When B3 CaTe (P = 1.5 GPa) is calculated with r²SCAN (remark: without LO-TO splitting), the maximum zone-center phonon frequency (no LO-TO splitting) is 192 cm⁻¹.

We ran SOGGA on α-Li3BN2 (P = 10 GPa) (remark: without LO-TO splitting) and found that its maximum zone-center phonon frequency (no LO-TO splitting) is 1768 cm⁻¹.

When In2Al5As6Sb in R3m (-0.75% biaxial strain in the (0001) plane) is calculated with MACE-MPA-0+D3(BJ) (machine-learned potential) (remark: without LO-TO splitting), the maximum zone-center phonon frequency (no LO-TO splitting) is 361 cm⁻¹.

We ran r²SCAN on Ba2HfZrO6 in Fm-3m (-3% biaxial strain in the (001) plane, other dimensions held) (remark: without LO-TO splitting) and found that its maximum zone-center phonon frequency (no LO-TO splitting) is 902 cm⁻¹.

We ran PET-OMat-S+D3(BJ) (machine-learned potential) on YScN2 in Pmmn (+0.75% biaxial strain in the (001) plane) (remark: without LO-TO splitting) and found that its maximum zone-center phonon frequency (no LO-TO splitting) is 576 cm⁻¹.

We ran HSE06 on Ca2SeH2 in I4/mmm (remark: without LO-TO splitting) and found that its maximum zone-center phonon frequency (no LO-TO splitting) is 1038 cm⁻¹.

When Sn3S5Se in P31m, #157 ((0001)-plane biaxial strain: +0.75%) is calculated with HSE06+D3(BJ) (remark: without LO-TO splitting), the maximum zone-center phonon frequency (no LO-TO splitting) is 340 cm⁻¹.

We ran GFN1-xTB (tight binding) on Cu2CaCl4 in P-42m, #111 (remark: without LO-TO splitting) and found that its maximum zone-center phonon frequency (no LO-TO splitting) is 317 cm⁻¹.

We ran rVV10 on SnPbSeTe in Pmn21, #31 (remark: without LO-TO splitting) and found that its maximum zone-center phonon frequency (no LO-TO splitting) is 159 cm⁻¹.

We ran PET-MAD-S 1.6 (machine-learned potential) on MgZrIrAl in F-43m (remark: without LO-TO splitting) and found that its maximum zone-center phonon frequency (no LO-TO splitting) is 330 cm⁻¹.

When Sr2Mg2SiGe in P4mm, #99 ([110] axis strained uniaxially by -2.25%) is calculated with HSE06 (remark: without LO-TO splitting), the maximum zone-center phonon frequency (no LO-TO splitting) is 303 cm⁻¹.

We ran PBEsol on PtSnSb in Pmn21, #31 (remark: without LO-TO splitting) and found that its maximum zone-center phonon frequency (no LO-TO splitting) is 191 cm⁻¹.